{"compound": "Sc4GaGeN2", "space_group": "P-6m2", "method": "r2SCAN", "ΔHf [eV atom⁻¹]": -1.39}
{"compound": "triclinic C₁₁H₉NO₂", "space_group": "P1̄, triclinic", "method": "r2SCAN+rVV10", "elastic constant C24 [GPa]": 2.1, "elastic constant C25 [GPa]": -1.0, "elastic constant C26 [GPa]": 1.1, "elastic constant C34 [GPa]": -3.4, "elastic constant C35 [GPa]": 10.1, "elastic constant C36 [GPa]": -0.1}
{"compound": "orthorhombic Y₃RhPt₂In₂Ge", "space_group": "Amm2, orthorhombic", "method": "r2SCAN", "reflectance at 450 nm [%]": 48, "reflectance at 550 nm [%]": 47, "reflectance at 633 nm [%]": 47, "reflectance at 650 nm [%]": 48}
{"compound": "FeIr3", "space_group": "Pmmn", "method": "r2SCAN", "cell volume per atom [Å³ per atom]": 13.8}
{"compound": "tetragonal ZrPdAu", "space_group": "I4mm, tetragonal", "method": "r2SCAN", "calculated band gap with SOC [eV]": 0.00}
{"compound": "YIr2Si2", "space_group": "P4/nmm", "method": "r2SCAN", "absorption cross section per particle volume (C_abs/V) for a small sphere immersed in water, 400 to 700 nm [μm²/μm³]": 18, "absorption cross section per particle volume (C_abs/V) for a small sphere immersed in water, 700 to 1350 nm [μm²/μm³]": 6.6}
{"compound": "K2VI4Br2", "space_group": "C2/m", "method": "r2SCAN+U+rVV10", "effective DOS Nv (T = 300 K) [cm⁻³]": 3.6e+19, "E(VB) − E(VB−1) in the spin channel of the valence-band maximum [eV]": 0.14, "absolute energy difference between the majority- and minority-spin VBMs [eV]": 0.01}
{"compound": "orthorhombic Mg₂Co₂Ga", "space_group": "Immm, orthorhombic", "method": "r2SCAN", "principal component of the electric field gradient at the magnesium site [×10²¹ V/m²]": 1.21, "η of the EFG at Mg": 0.82, "magnitude of e²qQ/h at the Mg site [MHz]": 5.85, "highest ν_NQR(Mg) [MHz]": 1.59, "principal component of the electric field gradient at the cobalt site [×10²¹ V/m²]": -3.04, "η of the EFG at Co": 0.53}
{"compound": "monoclinic K₂Y₂TeS₆", "space_group": "C2/m, monoclinic", "method": "r2SCAN+rVV10 shifted to the HSE06 gap", "refractive index extrapolated to infinite wavelength": 2.48, "electronic dielectric constant": 6.17, "n at 589 nm": 2.74, "static electronic birefringence": 0.251, "Δn(589 nm)": 0.370, "νd": 6.4}
{"compound": "monoclinic Ni₆CuZn₂", "space_group": "C2/m, monoclinic", "method": "r2SCAN", "principal component of the electric field gradient at the copper site [×10²¹ V/m²]": -1.89, "η of the EFG at Cu": 0.45, "magnitude of e²qQ/h at the Cu site [MHz]": 10.1, "highest ν_NQR(Cu) [MHz]": 5.20, "principal component of the electric field gradient at the zinc site [×10²¹ V/m²]": -0.78, "η of the EFG at Zn": 0.05}
{"compound": "monoclinic Rh₂Pt₂Cu", "space_group": "C2/m, monoclinic", "method": "r2SCAN", "ΔHf [eV atom⁻¹]": -0.05}
{"compound": "cubic YbRh", "space_group": "Pm3̄m, cubic", "method": "r2SCAN", "absolute value of the spin moment μS at the Yb site (SOC included) [Bohr magnetons]": 0.45, "net spin moment with SOC [μB per formula unit]": 0.47}
{"compound": "orthorhombic YPtZn₄", "space_group": "Cmcm, orthorhombic", "method": "r2SCAN", "unscreened Drude plasma energy [eV]": 4.84, "lowest principal unscreened plasma frequency [eV]": 3.93, "lowest-energy plasmon [eV]": 13.36, "plasmonic quality factor −ε1/ε2 at 633 nm": 1.0, "solar-weighted absorptance of an optically thick sample [%]": 27, "visible transmittance T_vis at a film thickness of 10 nm [%]": 30}
{"compound": "tetragonal ThAgPO", "space_group": "P4/nmm, tetragonal", "method": "r2SCAN", "r²SCAN bandgap excluding SOC [eV]": 0.17}
{"compound": "YIrAsO", "space_group": "P4/nmm", "method": "r2SCAN", "per-atom electron population of the occupied Y(4d) states": 1.4, "Y 4d-band center vs. EF (occupied states) [eV]": -5.14, "per-atom electron population of the occupied Ir(5d) states": 7.9, "Ir 5d-band center vs. EF (occupied states) [eV]": -3.96, "per-atom electron population of the occupied As(4s) states": 1.6, "As 4s-band center vs. EF (occupied states) [eV]": -12.67}
{"compound": "orthorhombic Ti₅Pd₆Al", "space_group": "Cmmm, orthorhombic", "method": "r2SCAN", "Js [T]": 0.048, "spin polarization at the Fermi level [%]": 15}